Simulation summary

When hexagonal cadmium sulfide [P6$_{3}$mc] (wurtzite structure, in tension along [10-10], other stresses relaxed) is calculated with r2SCAN, the Young's modulus (at small strain) is 48 GPa.